DFT results

At the r2SCAN level, a neutral Pd vacancy (next to 8 Pd and 4 Ti) in TiPd6Bi (space group P4/mmm) (32-atom cell) shows an average outward breathing displacement of the defect's nearest neighbours of -0.076 angstrom and a largest atomic shift in the host crystal of 0.126 angstrom.
At the r2SCAN level, a neutral Pd vacancy in Sc4Pd2Al (space group R-3m) (28-atom cell) shows an average outward breathing displacement of the defect's nearest neighbours of -0.053 angstrom and a largest atomic shift in the host crystal of 0.455 angstrom.
According to r2SCAN, the V_Rh (q = 0) defect in C1 Rh1 Ta2 (space group R-3m) (cell size N_atoms = 28) has an average outward breathing displacement of the defect's nearest neighbours of -0.003 angstrom and a largest atomic shift in the host crystal of 0.028 angstrom.
According to r2SCAN, a neutral Ti-on-Pt antisite (13-fold site) in TiPt2CuAl2 (space group P2/m) (36-atom cell) has an average outward breathing displacement of the defect's nearest neighbours of 0.014 angstrom and a largest atomic shift in the host crystal of 0.400 angstrom.
At the r2SCAN level, the Pd_Ga (q = 0) defect in Ga1 Mg1 Pd2 (space group P6_3/mmc) (cell size N_atoms = 32) shows an average outward breathing displacement of the defect's nearest neighbours of 0.097 angstrom and a largest atomic shift in the host crystal of 0.120 angstrom.
According to r2SCAN, a neutral Pt vacancy in Sr3Pt4Zn4 (space group I-42m) (33-atom cell) has an average outward breathing displacement of the defect's nearest neighbours of 0.033 angstrom and a largest atomic shift in the host crystal of 0.485 angstrom.
According to r2SCAN, the V_Cd (q = 0) defect (site 4 of 4) in ordered Cd0.8Zn0.2S0.2Se0.8 (space group R3m) (cell size N_atoms = 30) has an average outward breathing displacement of the defect's nearest neighbours of -0.014 angstrom and a largest atomic shift in the host crystal of 0.140 angstrom.
At the HSE06 level, the V_Te (q = 0) defect (7-fold site) in K3 Si1 Te3 (space group C2/m) (cell size N_atoms = 28) shows an average outward breathing displacement of the defect's nearest neighbours of -0.327 angstrom and a largest atomic shift in the host crystal of 0.348 angstrom.